Simulation summary

monoclinic Ca4PbI4 (101) in C2/m by rev-vdW-DF2 → surface energy γ 0.20 J m⁻²
B2 IrAl in Pm-3m, (110) surface by GGA-PBE → surface energy γ 1.76 J m⁻²
monoclinic Pt3Zn (001) in P2/m by r²SCAN → surface energy γ 1.24 J m⁻²
tetragonal CsCuNiSe2 (001) in I-4m2, another cut of the same face by GGA-PBE → surface energy γ 0.49 J m⁻²
delta-yttrium dihydride (111) by r2SCAN+rVV10 → surface energy γ 0.98 J m⁻²
orthorhombic Sr2InN (041) in Cmcm by r2SCAN+rVV10 → surface energy γ 0.79 J m⁻²
tetragonal AgPb2Se6 (001) in I4/mcm by r2SCAN+rVV10 → surface energy γ 0.40 J m⁻²
trigonal magnesium monoiodide (01-12) in P-3m1 by r2SCAN+rVV10 → surface energy γ 0.19 J m⁻²
cubic Ba3Ir4Sn4 (321) in I-43m by r2SCAN+rVV10 → surface energy γ 1.14 J m⁻²
cubic cerium nitride (100) in Fm-3m by GGA-PBE → surface energy γ 0.91 J m⁻²
monoclinic Cs3Cu4Se4 (101) in P2/m by GGA-PBE → surface energy γ 0.11 J m⁻²
orthorhombic Pd8P (110) in Cmmm by r²SCAN → surface energy γ 1.61 J m⁻²
tetragonal RbIrGe (001) in P4/nmm by GGA-PBE → surface energy γ 0.05 J m⁻²
cubic lutetium oxyfluoride (111) in F-43m by r²SCAN (remark: may be polar) → surface energy γ 1.25 J m⁻²
MoS3 in P21/m, (001) surface by r2SCAN+rVV10 (remark: perhaps lowered by a distortion) → surface energy γ 0.17 J m⁻²
tetragonal ytterbium nickel borocarbide (114) in I4/mmm, spin-restricted by r²SCAN → surface energy γ 2.14 J m⁻²